{"formula": "InNi3", "sg": "P6_3/mmc, no. 194", "case": "(10-10) surface, d_slab = 13.7 Å", "xc": "DFT (PBEsol)", "surface formation energy [J/m²]": 1.52}
{"formula": "MgScPd4Ga2", "sg": "R-3m", "case": "(10-10) surface, 3.8 Å film", "xc": "HSE06 hybrid DFT", "remark": "doubtful: it includes the strain energy of another functional's geometry", "surface formation energy [J/m²]": 1.31}
{"formula": "Mg7Sn", "sg": "I4/mmm", "case": "(100) surface, 6.7 Å film", "xc": "r2SCAN meta-GGA", "surface formation energy [J/m²]": 0.75}
{"formula": "Au5Ta", "sg": "C2/m, no. 12", "case": "(110) surface, d_slab = 11.1 Å", "xc": "PET-OMAD-S (machine-learned potential)", "surface formation energy [J/m²]": 1.51}
{"formula": "Mg2GaAl2", "sg": "P2/m", "case": "(001) surface, 6.9 Å film", "xc": "DFT-LDA", "remark": "doubtful: it includes the strain energy of another functional's geometry", "surface formation energy [J/m²]": 0.96}
{"formula": "Sn3La4Sr2O2", "sg": "I4/mmm, no. 139", "case": "(101) surface, d_slab = 4.8 Å", "xc": "HISS+SOC", "remark": "doubtful: it includes the strain energy of another functional's geometry", "surface formation energy [J/m²]": 0.69}
{"formula": "MnZrP", "sg": "Pnma, no. 62", "case": "(010) surface, d_slab = 3.6 Å", "xc": "PET-OMat-S (machine-learned potential)", "surface formation energy [J/m²]": 2.08}
{"formula": "Sn2CaK2S4", "sg": "C2/m, no. 12", "case": "(100) surface, d_slab = 6.5 Å", "xc": "r2SCAN meta-GGA", "surface formation energy [J/m²]": 0.28}
{"formula": "Ag2SrSeTe", "sg": "P3m1, no. 156", "case": "(11-20) surface, d_slab = 9.0 Å", "xc": "revTPSS", "remark": "doubtful: it includes the strain energy of another functional's geometry", "surface formation energy [J/m²]": 0.38}
{"formula": "TlHg", "sg": "Pm-3m, no. 221", "case": "(110) surface, d_slab = 8.0 Å", "xc": "optB86b-vdW", "remark": "doubtful: it includes the strain energy of another functional's geometry", "surface formation energy [J/m²]": 0.42}
{"formula": "Zr4Mg5", "sg": "I4/mmm, no. 139", "case": "(101) surface, d_slab = 7.6 Å", "xc": "rMS-RPBEl", "remark": "doubtful: it includes the strain energy of another functional's geometry", "surface formation energy [J/m²]": 1.37}
{"formula": "Fe2O3", "sg": "R-3c", "case": "(10-11) surface, 7.8 Å film", "observed": "Fe2O3 (haematite, R-3c): mean surface energy = 1.357 J/m² (surface free energy in vacuo)", "xc": "WC", "remark": "doubtful: it includes the strain energy of another functional's geometry", "surface formation energy [J/m²]": 1.67}